Simulation summary

According to DFT (r2SCAN), a Zn atom (bonded to 3 O; to 4 O without the defect; 1.79 Å from the defect) at an O vacancy (charge 0; the missing O was bonded to 2 In and 2 Zn; nearest metals Zn at 1.8 Å, In at 2.2 Å, In at 2.2 Å, Zn at 2.4 Å and Zn at 3.1 Å) in amorphous oxide of In and Zn in the atomic ratio 1:3 (remark: such values missed their lab check; a learned potential made the glass; it may ionize in a larger cell) has a ⁶⁷Zn NQCC (C_Q) of -13.5 MHz and a η (EFG) of 0.73.

According to HSE06 ΔSCF on r2SCAN geometries, a Ti substitutional on Hf next to a La substitutional on Hf (Ti_Hf–La_Hf) in hafnon (HfSiO₄) (charge -1, atom: O with 1 Si at 1.62 Å, 1 Ti at 2.03 Å and 1 La at 2.34 Å, 2.0 Å from the defect) (remark: such values missed their lab check) has an O 1s core-level shift relative to the perfect crystal of -0.67 eV.

According to HSE06 ΔSCF on r2SCAN+rVV10 geometries, an O atom (bonded to H and O, and to Hf of the surface) of intact adsorbed H2O2 on HfO₂(001) (monoclinic, clean surface) (adsorption density 0.95 nm⁻²) (remark: its lab check passed, but had no case like this; the surface is metastable, as it has a lower form; at best metastable, as a reacted form is lower; a bond of the surface opens; less sure, as electrons probably drifted into a level that the hole pulls down) has an EB(O 1s) (adsorbate-free surface E_vac = 0, calibrated to one experimental line) of 541.27 eV and an O 1s chemical shift referenced to the substrate's own O 1s line of 5.23 eV.

At the r2SCAN+rVV10 level, the band of the skeletal bend at Si bonded to C, two O and Si (mixed with the motion of the slab's own bonds; the 3rd highest in wavenumber of 3 such; one mode per cell) at the reacting site after the step Si-H* + SiPh(OMe)3 → Si-SiPh(OMe)2* + MeOH on Si(100)-(2×1), with one H on each dimer atom (1.2 nm² cell) (remark: the product may have lower forms; less sure, as it couples to atoms that were held) shows a relative weight of the specified vibration in the band of 44 %.

At the rev-vdW-DF2 level, the step MoOF₄* + Si* → MoOF₃* + SiF* on Mo(110) with a preadsorbed Si coverage of 10.7 nm⁻² (1.12 nm² surface supercell) (remark: a lower path, on which other bonds change too, may exist; the barrier may be too low, as DFT didn't follow the whole path; DFT didn't follow the whole path) shows a Mo-F separation at the saddle point for the dissociating bond of 1.94 Å, a F-Si separation at the saddle point for the nascent bond of 2.39 Å, a transition-state imaginary-mode wavenumber with immobile slab atoms, sign dropped of 57 1/cm, a net Bader charge of the adsorbate at the transition state of -0.41 e and an E_ZPE(TS) − E_ZPE(IS) of 0.01 eV.

According to hybrid DFT (HSE06), a Cu substitutional on Al (Cu_Al) in ordered Ga₀.₈₇₅Al₀.₁₂₅As (space group F4̄3m, cubic) (ordered compound, μi set to the pure elements) (remark: not checked against measurements) has a defect formation enthalpy with the Fermi energy at midgap of 2.02 eV, a stable charge state q at midgap EF of -2 e, a formation energy (charge 0, Fermi level at VBM) of 2.64 eV, a formation energy (charge -1, Fermi level at VBM) of 2.82 eV and a formation energy (charge -2, Fermi level at VBM) of 3.51 eV.

At the PBEsol ΔSCF on r2SCAN+rVV10 geometries level, an N atom (bonded to 2 C and Hf) of intact adsorbed HfCp(NMe2)3 on bare Ge(100) in the p(2×2) buckled-dimer reconstruction (adsorption density 0.78 nm⁻²) (remark: not checked against measurements; partly dissociated, with a bond stretched by over 18%) shows a N 1s core-level shift (CLS) vs. N bonded to 2 C and Hf in gas-phase CpHf(NMe2)3, averaged over 3 such atoms of 0.03 eV.

According to r2SCAN+rVV10//rev-vdW-DF2, the reaction Pt(CH3)2(CO)2* → Pt(CH3)2(CO)* + CO* on Si-terminated PtSi(011) (axes b < a < c) precovered with 17.7 Pt per nm² (1.58 nm² surface supercell) (remark: the same calculation in rev-vdW-DF2 missed its lab check on clean surfaces' barriers; an adsorbed state may be short-lived; it may split as it lands) has a forward barrier Ea,fwd, referenced to the adsorbed reactant of 0.08 eV.

At the r2SCAN on HSE06 geometries level, an Au substitutional on In (Au_In) in bixbyite In₂O₃ (charge +1, spin 1/2, on the In site with 6 O at a mean 2.18 Å, about Ci symmetry, nucleus: O with 1 Au at 2.03 Å and 3 In at 2.22 to 2.27 Å, 2.03 Å from the atom with the most spin, mean of 4 alike) (remark: this charge is never the stable one) shows a CQ(¹⁷O) of -7.31 MHz and a site spin magnetisation (Voronoi-cell integration) of 0.023 electrons.

At the DFT (r2SCAN) level, a native B interstitial (Bᵢ) in BN (space group F4̄3m, cubic) (-1 charge state, slightly distorted from C2v to Cs) shows a B–N bond length at the defect of 1.318 Å and a total spin moment m_spin of 0 μB.

At the DFT (r2SCAN) level, Si3Ge (P-4m2) with Bi on 0.521% of the Si sites (1.9×10²⁰ cm⁻³) (ordered alloy, periodic array of neutral dopants, site beside 2 Si and 2 Ge, at the undoped r2SCAN lattice, site symmetry mm2, no spin-orbit coupling) (remark: not checked against measurements; another form is close in energy, and other methods may prefer it; the sampled k-points may miss some valleys) shows a Fermi level position above the CBM of 0.213 eV.

According to PBEsol ΔSCF on r2SCAN+rVV10 geometries, a Ti atom (in C9H21O3Ti; bonded to 3 O, and to Si of the surface) of the adsorbed product of the step Si-H* + Ti(OiPr)4 → Si-Ti(OiPr)3* + iPrOH on H/Si₀.₅Ge₀.₅(100)-(2×1) with two H per dimer, one on each atom (adsorption density 0.82 nm⁻²) (remark: not checked against measurements; one random arrangement of the alloy; the product may have lower forms; less sure, as electrons probably drifted into a level that the hole pulls down; less sure for a transition metal in a compound) has a core-level Ti 2p3/2 binding-energy shift (relative to Ti bonded to 4 O in gaseous Ti(OiPr)4) of -1.24 eV.

According to transition-state theory on r2SCAN+rVV10, a lone Cu adatom on a single pseudomorphic Cu layer supported on Pt(111) (remark: not checked against measurements; the program warned about an electronic state; the added element's arrangement is assumed; only a scale, as the barrier is under 3 kT) has an adatom hop rate per path along the easy diffusion direction at 25 °C of 3.2e+11 s⁻¹, an adatom hop rate per path along the easy diffusion direction at 100 °C of 4.8e+11 s⁻¹, an adatom hop rate per path along the easy diffusion direction at 250 °C of 7.7e+11 s⁻¹ and an adatom hop rate per path along the easy diffusion direction at 400 °C of 1e+12 s⁻¹.

According to DFT (r2SCAN), a Ga dangling bond (backed by three N) with added OH near the interface of HfO2 on GaN(0001) (at a depth of 0.7 Å in GaN, measured from interface 1 between its Ga face (0001) and HfO₂) (remark: one site in one model; shallow levels aren't counted; a lower structure may be missing; the passivant also bonds to other atoms; its depth differs with its charge) has a stable charge state across the GaN band gap of 0.00 e.

At the DFT-PBEsol level, a random distribution of Zn on the Al sublattice of Cu-Al compound CuAl₂ (space group I4/mcm, tetragonal) (9% of Al sites, equivalent to 6.2 per 100 total lattice sites) shows an atomic RMSD from ideal lattice sites of 0.02 Å and a largest principal lattice strain in any cell vs. the perfect crystal at the same volume (±2 points) of 1.1 %.

At the DFT (r2SCAN) level, substitutional In_Si near the interface of Si₃N₄ with an Si(001) substrate (3.9 Å deep in Si, measured from interface 1) (remark: one site in one model; a metastable level in HSE06; the same calculation in HSE06 missed its lab check) shows a 0/-1 CTL with respect to the VBM of Si of 0.09 eV.

According to r2SCAN ΔSCF on r2SCAN+rVV10 geometries, a C atom (in C11H10Co2O5; bonded to O and Co; one of 3 alike) of the adsorbed product of the step CCTBA → CO* + C11H10Co2O5* (CCTBA dissociates at its Co-C bond) on adsorbate-free Ir(111) (adsorption density 0.98 nm⁻²) (remark: not checked against measurements; the product may have lower forms; a charge-transfer final state, so the main line may lie higher) has a core-level C 1s binding-energy shift (relative to C bonded to O and Co in gaseous CCTBA, a mean over 6 such atoms, after adding the adsorbate-free surface's work function) of -1.47 eV and a final-state (screening) part of the C 1s shift (relative to C bonded to O and Co in gaseous CCTBA, a mean over 6 such atoms, after adding the adsorbate-free surface's work function) of -1.93 eV.

According to HSE06 on r2SCAN geometries, an In atom (bonded to 5 O; to 6 O without the defect; 2.69 Å from the defect) at an O vacancy (charge +2; the missing O was bonded to 3 In; nearest metals In at 2.3 Å, In at 2.7 Å, In at 2.8 Å, Zn at 2.9 Å and Zn at 3.0 Å) in amorphous In-Zn oxide (In:Zn = 2:1) (remark: such values missed their lab check, which had only other elements; a learned potential made the glass; includes a lasting rearrangement of the glass) has a QCC C_Q for In-115 of 290 MHz.

At the RPBE//rev-vdW-DF2 level, the reaction CH₃CH₂OH* → CH₂CH₂OH* + H* on Ru(0001) precovered with 1.3 DMPD per nm² (1.59 nm² cell, dmpd: 2,4-dimethylpentadienyl) (remark: the clean surface's cell may differ in width) shows a ΔEa,app (covered − clean), with gas-phase reference states of 0.27 eV.

At the r2SCAN+rVV10 level, the ligand transfer F* + TaCl5 → Cl* + TaFCl4, which hands Cl to a top Al atom (originally bonded to 3 O and 3 F) on fluorinated α-Al2O3(0001), with 15.3 F per nm² (1.37 nm² cell) (remark: not checked against measurements; a surface atom is also pulled from its site; the product has a lower form) shows an overall reaction energy, separated reactants to separated products of 2.56 eV and an energy change on desorption of the gaseous product of 0.78 eV.

According to rev-vdW-DF2, cyclo[C(CC)CHCHCHCH]* on Al/Ru-terminated RuAl(110) has a net QTAIM charge on the adsorbate of -1.52 e, a work function change upon adsorption at one adsorbate per 1.01 nm² of -0.42 eV and a top harmonic vibrational frequency of the adsorbed species of 3100 1/cm.

At the DFT (r2SCAN) level, an In atom (bonded to 5 O; 3.16 Å from the defect) at interstitial H (charge -1; as H on metal; nearest metals Zn at 1.7 Å, In at 1.9 Å, Zn at 2.6 Å, In at 3.2 Å and In at 3.3 Å) in In-Ga-Zn oxide (amorphous, 5:1:3 metal atomic ratio) (remark: not checked against measurements; a learned potential made the glass; usually not the lowest form at this charge; includes a lasting rearrangement of the glass; without the cell's charged background, about 0.2 eV higher per unit of positive charge; with the core hole its sign may differ) shows an In 1s binding energy shift in the initial-state approximation, relative to the In mean in the pristine film of 0.01 eV and an initial-state contribution to the In 1s binding energy shift, referenced to the same atom with no defect present of -0.07 eV.

According to PBE0-D3(BJ)//ωB97X-D3(BJ), the gas-phase protolysis Ru(EtCp)(dmpd) + HCOOH → Ru(HCOO)(dmpd) + EtCpH (EtCpH: 1-ethylcyclopentadiene, dmpd: 2,4-dimethylpentadienyl) (remark: the same calculation in ωB97M-V missed its lab check on activation energies; the saddle lies below the separated products) has a singlet TS enthalpy relative to isolated reactants (T = 298 K) of 151.5 kJ mol⁻¹.

According to transition-state theory with Eckart tunneling on PW6B95-D3(BJ)//ωB97X-D3(BJ), the gas-phase oxidative addition Mo(EtCp)2 + Si2H6 → Mo(EtCp)2(SiH3)2 (remark: the same calculation in ωB97M-V missed its lab check on rates; needs a change of spin, so may be far slower; may be far slower at low pressure; a path in another spin may be far faster) has a triplet-channel log₁₀[k∞(100 °C)/(cm³ molecule⁻¹ s⁻¹)] of -18.8, a triplet-channel log₁₀[k∞(200 °C)/(cm³ molecule⁻¹ s⁻¹)] of -18.1, a triplet-channel log₁₀[k∞(300 °C)/(cm³ molecule⁻¹ s⁻¹)] of -17.5 and a triplet-channel log₁₀[k∞(400 °C)/(cm³ molecule⁻¹ s⁻¹)] of -17.1.

According to r2SCAN with HSE06 band edges, Cu on Mg's site in MgZn3Se4 (space group P-43m) (an ordered alloy, in the growth that favours it most, with chemical potentials relative to the elements of -0.15 eV for Cu and -2.69 eV for Mg) (remark: not checked against measurements) has a formation energy (charge +1, Fermi level at VBM) of 0.18 eV, a formation energy (charge 0, Fermi level at VBM) of 0.56 eV, a formation energy (charge -1, Fermi level at VBM) of 1.56 eV and a defect formation enthalpy with the Fermi energy at midgap of 0.24 eV.

According to ωB97M-V/SMD//B3LYP-D4 with no outer waters, the aqueous conversion of [Hg(C3H2O4)2(H2O)]²⁻ (distorted seesaw, singlet, ligand bound by 3 carboxyl O) to [Hg(C3H2O4)2(H2O)2]²⁻ (trigonal bipyramidal, singlet, ligand bound by 3 carboxyl O) (balanced by liquid water; ligand, in any protonation state: malonate) (remark: not checked against measurements) has a Gibbs energy change under standard-state conditions at 25 °C of 12.9 kJ mol⁻¹.

According to transition-state theory on PBEsol, a single adatom of Co at a step of type A (square microfacet) on Zr(0001) (remark: the same calculation in r2SCAN+rVV10 missed its lab check on barriers; relaxed in another spin state, of nearly the same energy; functionals disagree on its spin; the prefactor is assumed, and may be tenfold off) has a single-path rate of adatom descent at the step via the hopping mechanism at 25 °C of 1.6e+07 s⁻¹, a single-path rate of adatom descent at the step via the hopping mechanism at 100 °C of 1.9e+08 s⁻¹, a single-path rate of adatom descent at the step via the hopping mechanism at 250 °C of 3.1e+09 s⁻¹ and a single-path rate of adatom descent at the step via the hopping mechanism at 400 °C of 1.5e+10 s⁻¹.

At the r2SCAN+rVV10 level, an antipolar o-Hf₀.₅Zr₀.₅O₂ (100) film (Pbca, freestanding, 6 cation layers thick) (indexed with a = 10.0 Å, b = 5.2 Å, c = 5.1 Å, alternating Hf/Zr layers, coverage of 3 H₂O per 27 Å² surface cell on each side) (remark: not checked against measurements) shows a tensile surface stress along the 5.06 Å in-plane lattice vector (compression negative) of -1.50 N/m, a tension-positive surface stress at right angles to the cell's 5.06 Å side of -1.30 N/m and a magnitude of the shear component of the surface stress along the 5.06 Å axis of 0.00 N/m.

At the r2SCAN+rVV10 level, a top Ti atom (originally bonded to 5 O) carrying 3 acnac (the surface has 3 H on its O atoms; acnac = 4-iminopent-2-en-2-olate) on bare anatase TiO2(101) (1.55 nm² cell) (remark: a state may be metastable; crowded by its periodic images) shows a q_Bader(Ti) of 2.31 e, a total Bader charge on the ligands of -1.55 e, an outward atomic displacement of Ti of 2.89 Å, a shortest titanium–surface bond length of 1.83 Å and a number of remaining Ti–surface bonds of 1.

At the transition-state theory with Eckart tunneling on r2SCAN-D4//ωB97X-D3(BJ) level, the gas-phase silylation Pt(CH3)3Cp + SiH4 → Pt(SiH3)(CH3)2Cp + CH4 (remark: not checked against measurements; part of the path wasn't followed, so the barrier may be higher; a lower saddle may exist; one step's saddle wasn't found in DFT) shows a log10(k∞/cm³ molecule⁻¹ s⁻¹) at 100 °C of -31.0, a log10(k∞/cm³ molecule⁻¹ s⁻¹) at 200 °C of -27.4, a log10(k∞/cm³ molecule⁻¹ s⁻¹) at 300 °C of -25.0 and a log10(k∞/cm³ molecule⁻¹ s⁻¹) at 400 °C of -23.3.

At the BEEF-vdW on rev-vdW-DF2 geometries level, an ordered monolayer of the thiol C11H24S (R-SH → RS* + ½ H2, R = undecyl) on bare Ni(111) (4.81 molecules per nm², 1 per cell) (remark: not checked against measurements; uncertain by about 0.2 μB) shows a coating-induced spin moment change of the ferromagnetic slab of -0.4 μB per molecule.

According to PBEsol on r2SCAN geometries, an additional potassium atom in the amorphous Ta₅₀C₂₅N₂₅ matrix (relaxed from the largest voids, site-averaged) (remark: not checked against measurements; a learned potential made the glass) has a solution energy relative to bulk K of 3.09 eV.